{"formula": "fluorite TiO2", "sg": "Fm-3m, no. 225", "xc": "PBE+U", "harmonic average of the effective mass of holes over crystal directions [m0]": 0.603, "measured": "TiO2 (anatase, I41/amd): hole mass 0.8 m_e (298 K)"}
{"formula": "Na4SnS4", "sg": "P-421c", "case": "-1% uniaxial strain along [110]", "xc": "LDA", "harmonic average of the effective mass of holes over crystal directions [m0]": 0.898, "energy difference ΔE with respect to the unstrained lattice [meV/atom]": 0.243, "σ (uniaxial, tension positive) [GPa]": -0.375}